Simulation summary

Calculations on Fd-3m diamond doped to a level of 1.4×10²¹/cm³ by replacing 0.781% of its C with Te (periodic array of neutral dopants, at the undoped r2SCAN lattice, site symmetry 3m, no spin-orbit coupling) with HSE06 on r2SCAN geometries (remark: not checked against measurements; another form is close in energy, and other methods may prefer it; one dopant per cell can't show mixed charge states) yield a number of delocalized host-band carriers per dopant atom of 0.00.
Calculations on boron-doped β-Ga2O3 (C2/m) at a doping level of 6.3×10²⁰ cm⁻³ (1.67% of the gallium sites) (periodic array of neutral dopants, site beside 4 O, at the undoped r2SCAN lattice, site symmetry m, no spin-orbit coupling) with LAK on r2SCAN geometries (remark: not checked against measurements; another form is close in energy, and other methods may prefer it) yield a number of delocalized host-band carriers per dopant atom of 0.00.